Crystal, Space group, Theory, Result
tetragonal Ca₂NiIr₃Si₄, "P4̄m2, No. 115", DFT-r2SCAN, resistivity times mean free path along worst axis 34.0 ×10⁻¹⁶ Ω m²
O'3-NaMnO₂, -, r2SCAN+U, "electrons per atom (filled shells, Mn 3d) 4.9; band centre from the valence band top (filled shells, Mn 3d) -3.37 eV; electrons per atom (filled shells, O 2p) 5.2; band centre from the valence band top (filled shells, O 2p) -2.97 eV"
tetragonal Ca₂MgRh₄P₃, "P4̄m2, No. 115", DFT-r2SCAN, bulk modulus 136 GPa
C17H15NO5, P-1, r2SCAN+rVV10, mean Bader charge (C) 0.19 e; mean Bader charge (H) 0.07 e; mean Bader charge (O) -0.91 e; mean Bader charge (N) 0.31 e
tetragonal La₂Ni₄AlSi₃, "P4̄m2, No. 115", DFT-r2SCAN, interband ε2 (3 eV) 11; interband ε2 (5 eV) 9.2
Ti3VS4, P2/m, DFT-HSE06, calculated band gap 0.00 eV
Rh2NiGa, Fm-3m, DFT-r2SCAN, site moments (Rh) 0.56 μB; site moments (Ni) 1.10 μB
Y4SnBi3, Pm-3m, r2SCAN+rVV10, formation energy -1.02 eV per atom
triclinic C₂₄H₁₂Br₂F₈N₆O₂, "P1̄, No. 2", r2SCAN+rVV10, energy above hull 413 meV/atom; cohesive energy 5.01 eV/atom; density 2.02 g/cm³
tetragonal MoCr₂Ga, "P4₂/mmc, No. 131", DFT-r2SCAN, states at the Fermi level 0.51 per eV per atom
rhombohedral CaLa₄Al₂, "R3̄m, No. 166", DFT-r2SCAN, volume 31.8 Å³ per atom
V2FeGe, P21/m, DFT-r2SCAN, nearest neighbours (V–Fe) 2.39 Å; nearest neighbours (V–Ge) 2.54 Å